Computed values

With SevenNet-l3i5 (machine-learned potential), we obtain for CLiRu₃ in Pm3̄m (fixed LiFe₃C cell) an isotropic shear modulus μ (Hill approximation) of 156.4 GPa, a Young's modulus (Voigt–Reuss–Hill average) of 433.8 GPa, a second-order elastic constant C11 of 1166 GPa, a second-order elastic constant C12 of 376.5 GPa, a second-order elastic constant C44 of 74.44 GPa and a Poisson's ratio (Voigt–Reuss–Hill average) of 0.387. With r2SCAN, we obtain for AlBa₂GaH₂Sn₂ in P3m1 a V/N of 24.4 Å³/atom. Calculations on AgRh₂ in P3̄m1 with PBEsol yield a theoretical density of 11.99 g cm⁻³, an average nearest-neighbour interatomic distance of 2.649 Å, a lattice parameter along the a axis of 2.715 Å, a lattice parameter c of 6.804 Å and an average Ag-site bond length (12 nearest neighbors) of 2.772 Å. With r2SCAN, we obtain for Cd₃Se₃Te₂Zn₂ in Cm (uniaxial strain ∥ [100]: -2.25%) a V/N of 28.4 Å³/atom. With SevenNet-l3i5 (machine-learned potential), we obtain for SSeZn₂ in P3m1 a V/N of 22.0 Å³/atom. With SCAN, we obtain for BaIrNiSi₂ in I4̄m2 a DOS within ~0.2 eV of EF of 0.494 states/eV per atom. With PBEsol+DMFT, we obtain for NiTiO3 in R-3 (R-3 order with 62% unlike pairs) (remark: not the ground state) a maximum dynamically screened moment of a d shell in the paramagnetic state of 1.854 μB and a maximum equal-time d-shell moment of 1.898 μB. With HSE06+D3(BJ), we obtain for PdSeTe in P3̄m1 a V/N of 20.7 Å³/atom.